r2SCAN ΔSCF gives the (Be_Si–O_C) defect complex in 4H-SiC (space group P63mc) (4H polytype, charge 0, on the C site with 4 Si at 1.88 to 1.90 Å and the Si site with 4 C at 1.88 to 1.89 Å, atom: Be with 3 C at 1.79 to 1.80 Å, part of the defect) (remark: such values missed their lab check, which had only other elements) a Be 1s binding energy minus that of beryllium substituting for silicon in charge state -2 of 1.47 eV.

r2SCAN ΔSCF predicts that the (F_O–F_O) defect complex in bromellite (BeO) (charge 0, atom: Be with 1 F at 1.53 Å, 2 O at 1.63 to 1.68 Å and 1 Be at 2.16 Å, 1.4 Å from the defect) (remark: such values missed their lab check, which had only other elements) has a Be 1s core-level shift relative to the perfect crystal of -0.96 eV.

HSE06 ΔSCF on r2SCAN geometries gives the (Be_Ga–V_As) defect complex in CuAu-I ordered In0.5Ga0.5As (In and Ga in alternate (001) planes (the real alloy is mostly random), charge 0, atom: Be with 3 As at 2.21 to 2.23 Å, part of the defect) (remark: such values missed their lab check, which had only other elements; one k-point can split like atoms by about 0.3 eV) a Be 1s binding energy minus that of beryllium substituting for gallium in charge state -1 of 0.59 eV.

r2SCAN ΔSCF gives the (B_Ga–Be_i) defect complex in hexagonal GaN (charge 0, atom: Be with 2 N at 1.64 to 1.66 Å, 1 B at 2.00 Å and 1 Ga at 2.09 Å, part of the defect) (remark: such values missed their lab check, which had only other elements) a Be 1s binding energy minus that of beryllium substituting for gallium in charge state -1 of -0.16 eV.